Computed values

1. MgRuPdIn in F-43m, -0.8% biaxial strain in the (111) plane: HSE06 electronic DOS in a window of about ±0.2 eV centered on the Fermi energy 0.306 states/eV per atom, ⟨v_F⟩ 7.691 10⁵ m/s, energy difference ΔE with respect to the unstrained lattice 1.989 meV/atom, mean biaxial stress (tension positive) -2.521 GPa